Computed values

crystal; symmetry; functional; remark; ΔH_mix relative to Hf₂TiNi (P4/mmm) and Zr₂TiNi (P4/mmm) [meV per atom]
ordered Hf₁.₅Zr₀.₅TiNi; I4mm, no. 107; MS1; doubtful: it includes the strain energy of another functional's geometry; 0.165